Calculated properties

When tetragonal zirconium titanium nitride ZrTi₂N₃ [I4/mmm] is calculated with PET-OMAD-S (machine-learned potential), the formation energy is -1.91 eV/atom.
When an orthorhombic niobium manganese phosphide NbMnP(010) slab [Pnma] (7.1 Å slab) is calculated with r²SCAN (remark: doubtful), the work function is 4.27 eV.